First-principles data

RbCoSe2 in I-4m2 by DFT (PBEsol) (remark: doubtful) => mean Fermi velocity 3.061 10⁵ m/s
HfPd in P4/nmm, no. 129 by DFT-LDA (remark: doubtful) => mean Fermi velocity 2.563 10⁵ m/s